DFT results

Formula, Symmetry, System, Theory, Remark, Result
amorphous gallium zinc oxide (Ga:Zn = 1:1 in atomic ratio) with interstitial oxygen, -, mean of the values at the individual sites, DD-PBE0, "a learned potential made the glass; not checked against measurements, and a related check on crystals missed", transition level below conduction band (0/-2) 1.98 eV; transition level above valence band (0/-2) 2.22 eV
GeSi3, P-4m2, "Ta on Si's site, an ordered alloy, on the 2g site with 2 Si + 2 Ge neighbours at a mean 2.38 Å", DD-RSH-CAM, "spin-orbit coupling matters here, and is left out; less sure for a partly filled d or f shell; a charge may not be stable; this method missed its lab check", transition level below conduction band (0/-1) 0.23 eV
F on O's site in amorphous In-Zn oxide (In:Zn = 1:5), -, "at an O site originally bonded to Zn at 1.93 Å, Zn at 1.99 Å, Zn at 2.04 Å, Zn at 2.07 Å", DD-PBE0, a learned potential made the glass; not checked against measurements; one site in one model; one of its charges may have a lower form, transition level below conduction band (+1/-1) -1.17 eV
O2 interstitial in amorphous Ga-Zn oxide with a cation ratio of Ga:Zn = 5:1, -, "at a void-edge site hosting molecular O2 (S = 1) at q = 0, neither O coordinated to a metal", DD-PBE0, "a learned potential made the glass; not checked against measurements, and a related check on crystals missed; one site in one model", transition level below conduction band (0/-2) 1.45 eV; transition level below conduction band (0/-1) 1.47 eV; transition level below conduction band (-1/-2) 1.44 eV
amorphous indium gallium oxide (In:Ga = 1:5 in atomic ratio) with interstitial oxygen, -, "site where the 0 charge state forms a peroxide anion, each O coordinated to two Ga, at 2.00 and 2.09 Å for one O and 1.87 and 1.99 Å for the other", r²SCAN, "a learned potential made the glass; not checked against measurements, and a related check on crystals missed; a single hole may be bound too weakly; one site in one model; includes a lasting rearrangement of the glass", transition level below conduction band (0/-1) 0.81 eV; transition level above valence band (0/-1) 1.28 eV
a-InGaZnO (In:Ga:Zn = 2:1:1) with one O atom replaced by F, -, "O site, d(Ga–O) = 1.86, 1.90 Å and d(In–O) = 2.05 Å in the defect-free cell", HSE06 (relaxed in HSE06), a learned potential made the glass; not checked against measurements; one site in one model; one of its charges may have a lower form; includes a lasting rearrangement of the glass, transition level below conduction band (+1/-1) -0.29 eV
interstitial O in amorphous In-Ga-Zn oxide (In:Ga:Zn = 1:2:1), -, "at a site where it rests at charge 0 as a peroxide ion, with O bonded to Ga at 1.93 Å, Zn at 1.99 Å, and O bonded to Ga at 1.84 Å", HSE, "a learned potential made the glass; not checked against measurements, and a related check on crystals missed; the RPA puts such levels lower in energy; one site in one model", transition level below conduction band (0/-2) 1.17 eV
an O vacancy in amorphous In-Ga-Zn oxide (In:Ga:Zn = 3:2:1), -, mean over 4 sites with 2 In + 1 Ga + 1 Zn around the O site, HSE, "a learned potential made the glass; not checked against measurements; the RPA puts such levels lower in energy; some of its traps are shallow in r2SCAN, and may ionise in a larger cell; at some sites another trap is over 1 eV lower", transition level below conduction band (+2/0) -0.37 eV
an interstitial O2 molecule in amorphous Ga-Zn oxide (Ga:Zn = 1:2), -, "at a site beside a void where it rests at charge 0 as a triplet O2 molecule, with O bonded to Zn at 2.46 Å, and O bonded to Zn at 2.36 Å", r²SCAN, "a learned potential made the glass; not checked against measurements, and a related check on crystals missed; one site in one model", transition level below conduction band (0/-2) 0.62 eV; transition level below conduction band (0/-1) 0.86 eV; transition level below conduction band (-1/-2) 0.38 eV
V_O in a-Ga-Zn-O (Ga:Zn = 1:5), -, average of 10 O sites with 4 nearest-neighbor Zn, HSE, a learned potential made the glass; not checked against measurements; the RPA puts such levels lower in energy, "transition level below conduction band (+2/0) 0.27 eV; transition level below conduction band (+2/0, after any downhill hop at each charge) 0.08 eV"
O interstitial in 2:1:2 (In:Ga:Zn) amorphous In-Ga-Zn oxide, -, "at a site where it rests at charge 0 as a peroxide ion, with O bonded to Zn at 2.10 Å, In at 2.20 Å, In at 2.23 Å, and O bonded to In at 2.30 Å, In at 2.41 Å, In at 2.44 Å", r²SCAN, "a learned potential made the glass; not checked against measurements, and a related check on crystals missed; the RPA puts such levels lower in energy; one site in one model", transition level below conduction band (0/-2) 0.73 eV
B-Nb2O5, -, point defect Ta_i, DD-RSH-CAM, "a lower state may be missing; spin-orbit coupling matters here, and is left out; less sure for a partly filled d or f shell; a charge may not be stable; the guest may have taken a host atom's site; this method missed its lab check", transition level below conduction band (+3/+2) 0.71 eV
monoclinic ZrO2, -, "point defect Si_O, substitutional on Wyckoff letter e (multiplicity 4), CN(Zr) = 3, CN(O) = 1, overall mean neighbour distance 2.21 Å", HSE, a charge may not be stable; the host's gap may be too narrow, transition level below conduction band (-2/-3) 0.15 eV; transition level below conduction band (-3/-4) 0.11 eV
3R-MoS2, R3m, Al on Mo's site, DD-RSH-CAM, a charge may not be stable; this method missed its lab check, transition level below conduction band (-2/-3) 0.14 eV
interstitial O in amorphous In-Ga-Zn oxide (In:Ga:Zn = 2:3:1), -, "at a site where it rests at charge 0 as a peroxide ion, with O bonded to In at 2.11 Å, In at 2.17 Å, and O bonded to In at 2.12 Å, In at 2.12 Å", HISS, "a learned potential made the glass; not checked against measurements, and a related check on crystals missed; a single hole may be bound too weakly; one site in one model; includes a lasting rearrangement of the glass; a lower form of another sort isn't counted", transition level below conduction band (-1/-2) 1.98 eV; transition level above valence band (-1/-2) 1.49 eV
V_O in a-In-La-O (In:La = 5:1), -, mean of the values at the individual sites, DD-PBE0, "a learned potential made the glass; not checked against measurements; some of its traps are shallow in r2SCAN, and may ionise in a larger cell; at some sites another trap is over 1 eV lower", "transition level below conduction band (+2/0) -0.11 eV; transition level below conduction band (+2/0, after any downhill hop at each charge) -0.20 eV; transition level below conduction band (+2/0, with both charges kept at one site) 0.02 eV"
amorphous gallium zinc oxide (Ga:Zn = 2:1 in atomic ratio) with interstitial oxygen, -, "at a site where it rests at charge 0 as a peroxide ion, with O bonded to Ga at 1.90 Å, and O bonded to Zn at 2.05 Å, Zn at 2.08 Å, Ga at 2.19 Å", DD-PBE0, "a learned potential made the glass; not checked against measurements, and a related check on crystals missed; a single hole may be bound too weakly; one site in one model; includes a lasting rearrangement of the glass", transition level below conduction band (0/-1) 1.56 eV; transition level below conduction band (-1/-2) 2.13 eV; transition level above valence band (0/-1) 2.94 eV; transition level above valence band (-1/-2) 2.37 eV
ferroelectric LiNbO3, R3c, interstitial P, HSE, a lower state may be missing; the host's gap is unsure; this method missed its lab check, transition level below conduction band (+3/+2) 0.68 eV
amorphous indium tungsten oxide (In:W = 5:1 in atomic ratio) with interstitial hydrogen, -, "165-atom supercell, sample 2", DD-PBE0, a learned potential made the glass; not checked against measurements, "transition level below conduction band (+1/-1, between each charge's most stable site, counting only the hydride at -1) -0.37 eV; transition level below conduction band (+1/-1, between each charge's most stable site) 0.00 eV"
H_i defect in amorphous In-Ga-Sn-Zn oxide (In:Ga:Sn:Zn = 2:1:1:2), -, "145-atom supercell, sample 5", HISS, a learned potential made the glass; not checked against measurements, "transition level below conduction band (+1/-1, between each charge's most stable site, counting only the hydride at -1) -0.84 eV; transition level below conduction band (+1/-1, between each charge's most stable site) -0.30 eV"
O interstitial in amorphous InGaZnO4, -, "site where it relaxes to a peroxide ion in the 0 charge state, with one O coordinated to Ga at 1.95 and 2.16 Å and the other to Zn at 1.99 Å and Ga at 2.03 Å", HISS, "a learned potential made the glass; not checked against measurements, and a related check on crystals missed; a single hole may be bound too weakly; one site in one model; includes a lasting rearrangement of the glass", transition level below conduction band (-1/-2) 1.94 eV; transition level above valence band (-1/-2) 1.61 eV
a-InGaZnO (In:Ga:Zn = 1:3:2) with one O atom replaced by F, -, "O site, original bond lengths 1.89 Å (Ga) and 1.99, 1.99, 2.00 Å (Zn)", HSE06 (relaxed in HSE06), "a learned potential made the glass; not checked against measurements; one site in one model; one of its charges may have a lower form; the ion has left its site, so it's more like an interstitial near a neutral vacancy; includes a lasting rearrangement of the glass", transition level below conduction band (+1/-1) -0.69 eV
O interstitial in 2:1:3 (In:Ga:Zn) amorphous In-Ga-Zn oxide, -, "at a site where it rests at charge 0 as a peroxide ion, with O bonded to Zn at 2.01 Å, Ga at 2.13 Å, Zn at 2.39 Å, and O bonded to Zn at 1.98 Å, Zn at 2.09 Å, In at 2.50 Å", r²SCAN, "a learned potential made the glass; not checked against measurements, and a related check on crystals missed; a single hole may be bound too weakly; one site in one model", transition level below conduction band (0/-1) 0.10 eV; transition level above valence band (0/-1) 0.91 eV
interstitial H in amorphous In-Si oxide (In:Si = 14:1), -, 152-atom sample no. 5, r²SCAN, a learned potential made the glass; not checked against measurements; the RPA puts such levels lower in energy; the trap may ionise in a larger cell, "transition level below conduction band (+1/-1, between each charge's most stable site) -1.14 eV"
rutile (TiO2), -, point defect P_i, DD-RSH-CAM, a lower state may be missing; an unsure finite-size correction; this method missed its lab check, transition level below conduction band (+5/+4) 0.32 eV
O interstitial in 3:1:2 (In:Ga:Zn) amorphous In-Ga-Zn oxide, -, "site hosting a peroxide anion at net defect charge 0, cation–O distances 1.86 Å (Ga) and 2.27 Å (In) for one atom, 2.02 Å (Zn) and 2.32 Å (In) for the other", HSE06 (relaxed in HSE06), "a learned potential made the glass; not checked against measurements, and a related check on crystals missed; the RPA puts such levels lower in energy; one site in one model", transition level below conduction band (0/-2) 0.61 eV
F on O's site in amorphous Ga2O3, -, "at an O site originally bonded to Ga at 1.84 Å, Ga at 1.84 Å, Ga at 1.91 Å", DD-PBE0, "a learned potential made the glass; not checked against measurements; one site in one model; one of its charges may have a lower form; may include the glass's own relaxation; the ion has left its site, so it's more like an interstitial near a neutral vacancy; includes a lasting rearrangement of the glass", transition level below conduction band (+1/-1) 0.61 eV
an interstitial O2 molecule in amorphous In-Zn oxide (In:Zn = 2:1), -, mean over sites beside voids, r²SCAN, "a learned potential made the glass; not checked against measurements, and a related check on crystals missed", transition level below conduction band (0/-2) 0.21 eV; transition level below conduction band (0/-1) 0.32 eV
V_O in a-In-Y-O (In:Y = 5:1), -, mean of the values at the individual sites, HSE, "a learned potential made the glass; not checked against measurements; the RPA puts such levels lower in energy; some of its traps are shallow in r2SCAN, and may ionise in a larger cell; leaves out sites that trap nothing; at some sites another trap is over 1 eV lower", "transition level below conduction band (+2/0) -0.39 eV; transition level below conduction band (+2/0, after any downhill hop at each charge) -0.50 eV; transition level below conduction band (+2/0, with both charges kept at one site) -0.06 eV"
interstitial H in amorphous In-Sn-Zn oxide (In:Sn:Zn = 3:1:2), -, mean over sites, HSE, a learned potential made the glass; not checked against measurements; the RPA puts such levels lower in energy, "transition level below conduction band (+1/-1, counting only the hydride at -1) -1.23 eV"
"V_O filled by one H in amorphous In-Si-O, In:Si = 5:1", -, mean of the values at the individual sites, HISS, "a learned potential made the glass; not checked against measurements; some of its traps are shallow in r2SCAN, and may ionise in a larger cell; leaves out sites that trap nothing; at some sites another trap is over 1 eV lower", "transition level below conduction band (+1/-1) -0.70 eV; transition level below conduction band (+1/-1, after any downhill hop at each charge) -0.84 eV"
ScAl7N8, Cm, "point defect P_i, chemically ordered alloy", DD-RSH-CAM, a lower state may be missing; the guest may have taken a host atom's site; not converged with the cell's size; a charge may not be stable; this method missed its lab check, transition level below conduction band (-1/-3) 0.30 eV